First-principles data

According to r2SCAN meta-GGA, dysprosium aluminum silicide (Dy₂Al₃Si₂) (C2/m) has a crystallographic density Dx of 5.81 g/cm^3, an energy relative to competing phases of -11 meV atom⁻¹ and a N(EF) of 0.27 per eV per atom.
At the r2SCAN meta-GGA level, cesium lithium zinc oxide (CsLiZnO₂) (I4̄m2) shows a crystallographic density Dx of 5.19 g/cm^3, an energy relative to competing phases of -25 meV atom⁻¹ and a cohesive energy of 3.56 eV atom⁻¹.
As measured, CaSc2O4 (Pnma) has a density of 3.89 g/cm³. At the r2SCAN meta-GGA level, calcium scandate (Pnma) shows a crystallographic density Dx of 3.92 g/cm^3, an energy relative to competing phases of -17 meV atom⁻¹ and a cohesive energy of 6.76 eV atom⁻¹.
According to r2SCAN meta-GGA, Y4ZrN5 (I4/m) has a crystallographic density Dx of 6.13 g/cm^3, an energy relative to competing phases of 9 meV atom⁻¹, a cohesive energy of 6.58 eV atom⁻¹ and a N(EF) of 0.15 per eV per atom.
At the r2SCAN0 level, ScGeTe₄ (Cmc2₁) shows a crystallographic density Dx of 5.61 g/cm^3 and an energy relative to competing phases of 113 meV atom⁻¹.
According to r2SCAN meta-GGA, potassium lithium iron oxide (K₂LiFeO₃) (Cmme) has a crystallographic density Dx of 3.08 g/cm^3, an energy relative to competing phases of 40 meV atom⁻¹ and a cohesive energy of 4.08 eV atom⁻¹.
At the r2SCAN meta-GGA level, TiV3 (Fm-3m) shows a crystallographic density Dx of 5.59 g/cm^3, a cohesive energy of 4.67 eV atom⁻¹ and a N(EF) of 1.18 per eV per atom.
At the r2SCAN+rVV10 level, magnesium indium gallium selenide (MgInGaSe₄) (I4̄) shows a crystallographic density Dx of 4.72 g/cm^3, an energy relative to competing phases of 6 meV atom⁻¹ and a cohesive energy of 3.53 eV atom⁻¹.
According to r2SCAN meta-GGA, KC₃O₅N₄H (P2₁/c) has a crystallographic density Dx of 2.07 g/cm^3, an energy relative to competing phases of 649 meV atom⁻¹ and a cohesive energy of 4.59 eV atom⁻¹.
Experiment gives Al5O6(BO3) (Cmc21) a density of 2.92 g/cm³ (ceramic, 99% dense). At the r2SCAN meta-GGA level, Al5O6(BO3) (Cmc21) shows a crystallographic density Dx of 2.94 g/cm^3, an energy relative to competing phases of -2 meV atom⁻¹ and a cohesive energy of 6.51 eV atom⁻¹.
According to r2SCAN meta-GGA, SbO₃H (Fdd2) has a crystallographic density Dx of 4.05 g/cm^3, an energy relative to competing phases of 25 meV atom⁻¹ and a cohesive energy of 3.96 eV atom⁻¹.
According to r2SCAN meta-GGA, Y2MnAl3 (R-3m) has a crystallographic density Dx of 4.32 g/cm^3, an energy relative to competing phases of -26 meV atom⁻¹, a cohesive energy of 4.21 eV atom⁻¹ and a N(EF) of 0.52 per eV per atom.
According to r2SCAN+U, Mn3V2Si3O12 (Ia-3d) has a crystallographic density Dx of 4.34 g/cm^3 and an energy relative to competing phases of 14 meV atom⁻¹.
According to r2SCAN meta-GGA, the Mo-Ru-Ga compound MoRu₄Ga₃ (Im3̄m) has a crystallographic density Dx of 10.66 g/cm^3, an energy relative to competing phases of 48 meV atom⁻¹, a cohesive energy of 5.21 eV atom⁻¹ and a N(EF) of 0.55 per eV per atom.
At the r2SCAN+rVV10 level, iron vanadium telluride (FeVTe₃) (P2₁/m) shows a crystallographic density Dx of 6.29 g/cm^3, an energy relative to competing phases of 65 meV atom⁻¹, a cohesive energy of 3.78 eV atom⁻¹ and a N(EF) of 0.18 per eV per atom.
According to r2SCAN meta-GGA, scandium ruthenium carbide (Sc₃RuC₄) (Immm) has a crystallographic density Dx of 5.12 g/cm^3, an energy relative to competing phases of -93 meV atom⁻¹, a cohesive energy of 6.69 eV atom⁻¹ and a N(EF) of 0.32 per eV per atom.
At the r2SCAN meta-GGA level, tantalum molybdenum carbide (Ta₄MoC₄) (I4/m) shows a crystallographic density Dx of 13.46 g/cm^3, an energy relative to competing phases of -10 meV atom⁻¹, a cohesive energy of 8.17 eV atom⁻¹ and a N(EF) of 0.24 per eV per atom.
Experimentally, MoP (P-6m2) has a density of 7.34 g/cm³. According to r2SCAN meta-GGA, WC-type molybdenum phosphide has a crystallographic density Dx of 7.31 g/cm^3, an energy relative to competing phases of -114 meV atom⁻¹, a cohesive energy of 5.22 eV atom⁻¹ and a N(EF) of 0.37 per eV per atom.
At the r2SCAN+U level, WMnYKO₆ (P2₁) shows a crystallographic density Dx of 6.11 g/cm^3 and an energy relative to competing phases of 12 meV atom⁻¹.
At the r2SCAN+rVV10 level, sodium barium arsenide (Na₄BaAs₂) (R3̄m) shows a crystallographic density Dx of 3.38 g/cm^3, an energy relative to competing phases of 18 meV atom⁻¹ and a cohesive energy of 2.60 eV atom⁻¹.
According to r2SCAN meta-GGA, Ti₄O₃N (Pm3̄m) has a crystallographic density Dx of 5.44 g/cm^3, an energy relative to competing phases of 207 meV atom⁻¹, a cohesive energy of 6.39 eV atom⁻¹ and a N(EF) of 0.58 per eV per atom.
Experiment gives CaMg(CO3)2 (R-3) a density of 2.872 g/cm³ (dolomite, 298 K). According to r2SCAN+rVV10, dolomite (calcium magnesium carbonate) has a crystallographic density Dx of 2.91 g/cm^3 and a cohesive energy of 6.03 eV atom⁻¹.
At the r2SCAN meta-GGA level, the Nb-Mn compound Nb₂Mn (I4/mmm) shows a crystallographic density Dx of 8.55 g/cm^3, an energy relative to competing phases of 82 meV atom⁻¹, a cohesive energy of 5.30 eV atom⁻¹ and a N(EF) of 0.47 per eV per atom.
According to r2SCAN meta-GGA, ZnCd₂Te₂Se (Cmc2₁) has a crystallographic density Dx of 5.65 g/cm^3, an energy relative to competing phases of 32 meV atom⁻¹ and a cohesive energy of 2.41 eV atom⁻¹.